At the HSE06 level, HfO2 (polar orthorhombic, No. 29) doped with Y and Nb on 6.25% and 6.25% of the cation sites respectively (stress-free, one quasi-random Hf28Y2Nb2O64 cell, single domain, axis 1 the long one and 3 along the polarization as counted from fluorite) (remark: not checked against measurements) shows a stiffness matrix element C11 of 354 GPa, a stiffness matrix element C22 of 410 GPa, a stiffness matrix element C33 of 402 GPa, a stiffness matrix element C23 of 130 GPa, a stiffness matrix element C13 of 100 GPa and a stiffness matrix element C12 of 134 GPa.
At the PBEsol level, wurtzite AlN with 25% La on the cation sublattice (stress-free, one quasi-random Al36La12N48 cell, single domain) (remark: not checked against measurements) shows a stiffness matrix element C11 of 234 GPa, a stiffness matrix element C12 of 114 GPa, a stiffness matrix element C13 of 99 GPa, a stiffness matrix element C33 of 256 GPa and a stiffness matrix element C44 of 62 GPa.
At the r2SCAN level, Gd-substituted polar orthorhombic Hf0.5Zr0.5O2 with Gd on 6.25% of cation sites and 1.56% of the O sites vacant to compensate it ((111) film at -2% biaxial strain, one quasi-random Hf15Zr15Gd2O63 cell, single domain, axis 1 the long one and 3 along the polarization as counted from fluorite) (remark: not checked against measurements) shows a stiffness matrix element C11 of 394 GPa, a stiffness matrix element C22 of 396 GPa, a stiffness matrix element C33 of 391 GPa, a stiffness matrix element C23 of 136 GPa, a stiffness matrix element C13 of 133 GPa and a stiffness matrix element C12 of 166 GPa.
According to r2SCAN, wurtzite Al0.75Sc0.25N with 16.7% In on the cation sublattice (stress-free, one quasi-random Al28Sc12In8N48 cell, single domain) (remark: not checked against measurements) has a stiffness matrix element C11 of 298 GPa, a stiffness matrix element C12 of 136 GPa, a stiffness matrix element C13 of 121 GPa, a stiffness matrix element C33 of 247 GPa and a stiffness matrix element C44 of 89 GPa.